First-principles data

* Mo1 N3 Y1 [C2/c]: r2SCAN meta-GGA phonon cutoff frequency 1013 cm⁻¹, zone-center wavenumber νLO of the highest longitudinal mode 1012 cm⁻¹, arithmetic mean of the phonon frequencies 393 cm⁻¹, Debye temperature from the mean phonon frequency 754 K, largest gap in the phonon spectrum 163 cm⁻¹, ZPE 73.1 meV per atom